First-principles data

## Ta8Ni8GeSi7 (Pm, monoclinic)
r²SCAN results
volume: 13.4 Å³/atom